HSE06 predicts that Au2Cd3 (space group P-3m1) (remark: without LO-TO splitting) has a highest Γ-point phonon frequency of 151 cm-1.